Simulation summary

Compound; System; Theory; Remark; Calculated band gap [eV]
Y/V-substituted TiO₂ with the α-PbO₂ crystal structure (1 Ti-site Y and 1 Ti-site V per 16 f.u.); relaxed to zero stress, lowest-energy configuration sampled, SG P1; HSE06 on r2SCAN+rVV10 geometries; "not checked against measurements; the α-PbO2-type cell's phonons weren't tested"; 3.72